Calculated properties

Formula & System & Theory & Remark & Result \\
\hline
gaseous SiH2INHC(CH3)3 & - & ωB97X-D3(BJ) & - & dipole moment 2.64 D \\
gaseous Y(C5H4SiMe3)3 (C5H4SiMe3 has SMILES C[Si](C)(C)c1cc[cH-]c1) & from the crystal with space group Pbca, 8 formula units per primitive cell & rev-vdW-DF2 & - & dipole moment 0.30 D; mean Y-C bond length 2.690 Å \\
gaseous In(C2H5)2(CH3) & - & ωB97X-D3(BJ) & - & dipole moment 0.24 D \\
gaseous Pt(CH3)I(CO)2 & - & ωB97X-D3(BJ) & - & dipole moment 3.72 D \\
gaseous Al(CH3CH(CH3)O)(CH3O)2 & - & ωB97X-D3(BJ) & - & dipole moment 0.28 D \\
gaseous WCl2F3 & - & ωB97X-D3(BJ) & - & dipole moment 0.17 D \\
gaseous RuO(SiCl2F)F3 & - & ωB97X-D3(BJ) & a species has a lower, rearranged form & dipole moment 2.83 D \\
gaseous HfC17H35NO5, the monomer of Hf2(C8H14NO2)2(OiPr)6 (C8H14NO2 has SMILES COCCN=C(C)C=C(C)[O-]) & from the crystal with space group P-1, 1 formula unit per primitive cell, hypothetical packing copied from the Zr analogue & rev-vdW-DF2 & - & dipole moment 4.79 D; lowest harmonic wavenumber 17 cm-1 \\